Simulation summary

r²SCAN run on polar orthorhombic (Pca21) Hf0.5Zr0.5O2 with Y on 6.25% of the cation sites and compensating vacancies on 1.56% of the O sites, (001)-oriented film, ε = 0% (biaxial), one Hf15Zr15Y2O63 special quasirandom structure, monodomain, x1 along the long cell axis, x3 along P referenced to fluorite (remark: not checked against measurements) finished: piezoelectric stress coefficient e33 = -1.25 C/m², piezoelectric stress coefficient e31 = -1.53 C/m², piezoelectric stress coefficient e32 = -1.54 C/m², piezoelectric stress coefficient e15 = -0.24 C/m², piezoelectric stress coefficient e24 = 0.64 C/m²
DFT-LDA run on MgO:Be (rock salt, 2 Be_Mg in 16 f.u.), one quasi-random cell, (111) film clamped to the lattice of VN, space group P1, pseudocubic axes a ≤ b ≤ c, single domain at 0 K and fixed strain (remark: not checked against measurements; r2SCAN+rVV10 misses the rise in permittivity seen in real (Be,Mg)O films) finished: large-signal out-of-plane permittivity over ±1 MV/cm = 9.61, P_ind normal to the film (E = 1 MV/cm) = 0.76 μC/cm2, energy-storage density W at 1 MV/cm normal to the film = 0.38 J/cm³
CCSD(T)//ωB97X-D3(BJ) run on gas-phase dissociative electron attachment e⁻ + InCl2(SMe) → InCl2 + SMe⁻ (remark: not checked against measurements) finished: thermodynamic threshold (T = 0 K) = 1.03 eV
PBEsol on HSE06 geometries run on monoclinic HfO2 (P2_1/c, monoclinic), Hf-site Cr (CrHf), charge -1, spin 3/2, about C1 symmetry, nucleus: Hf with 7 O at 2.04 to 2.24 Å, 3.09 Å from the atom with the most spin finished: integrated spin magnetization in the atom's Voronoi volume = 0.004 electrons